a-SiC:H with 42 at.% H (modeled as Si40C44H60), reaction Si-C + HCl → Si-Cl + H-C of one molecule with one Si-C bond, at one 1.95 Å bond picked as typical, with the attacked Si bonded to 1 H and 3 C, and the leaving C to 4 Si at angles of 108°, 109° and 110° to the bond, with the molecule beside it, before it reacts by r²SCAN+rVV10 (remark: the glass is a bond-switching model) -> Si···C separation of the attacked centre and the leaving atom 1.95 Å, internuclear distance r between the attacked silicon and the chlorine of the attacking molecule 3.54 Å, interatomic distance between the reacting molecule's Cl and the migrating H 1.30 Å, distance of the transferred hydrogen atom from the leaving carbon atom 4.16 Å